Simulation summary

formula; symmetry; system; functional; strain-induced change in total energy [meV per atom]; tension-positive uniaxial stress [GPa]
Ti3HfCN3; P4/mmm; +3% uniaxial strain along [110]; GFN1-xTB (tight binding); 8.878; 8.985